SrCd$_2$N$_2$ [No. 164]; vdW-DF3-opt2; atomic volume: 16.6 A^3/atom
Ga$_2$SnTe [No. 122], -1.5% uniaxial strain along [100]; vdW-DF2; strain energy per atom: 0.734 meV atom⁻¹; uniaxial stress (tension positive): -0.412 GPa
Mg$_3$CdSn$_2$S$_6$ [No. 99]; rev-vdW-DF2; E$_{form}$: -0.76 eV per atom
La$_5$Cd$_2$Sn [No. 140], -1.2% biaxial strain in the (001) plane; r2SCAN+D3(BJ)-ATM+SOC; density of states within about 0.4 eV of the Fermi energy: 1.195 states/eV per atom
Ta$_7$Ni [No. 139], at 1.5 GPa; r²SCAN; density of states within about 0.2 eV of the Fermi energy: 0.694 states/eV per atom
CuS [No. 156]; r²SCAN; density ρ: 4.597 g/cm3; average nearest-neighbor distance: 2.236 Å; a-axis lattice constant: 3.635 Å; c lattice constant: 24.15 Å; average Cu-site bond length (4 nearest neighbors): 2.239 Å [expt.: CuS (covellite, P63/mmc): density 4.68 g/cm³ (specific gravity)]
C7H7N5O2S [P-1], at 3 GPa; r2SCAN+D3(BJ); calculated electronic band gap: 3.74 eV
HfInS2 [R-3m]; MS1; density of states within about 0.2 eV of the Fermi energy: 0.397 states/eV per atom; average electron speed at the Fermi level: 6.220 10⁵ m/s